Simulation summary

| Compound | Symmetry | Case | Theory | Remark | Result |
|---|---|---|---|---|---|
| bare hexagonal La2O3(0001) | - | Cl atom (in ClH2Si; bonded to Si, and to La of the surface) of reacted SiH2Cl2 (split into ClH2Si (on La and O) and Cl (on La)), coverage 0.83 per nm² | r2SCAN on r2SCAN+rVV10 geometries | other products may be lower; a little less sure, as it converged slowly | Bader charge of Cl (with the core hole, counting its charge) 0.00 e; adsorbate's gain of Bader electrons with the core hole (which overstates the charge transfer) 0.14 |
| W2C | P-31m | Cl trapped at a vacancy of C, the lowest of the inequivalent C sites, Cl next to 6 W and 7 C | r²SCAN | - | Bader charge of Cl -0.76 e; Bader volume of Cl 14.4 Å³ |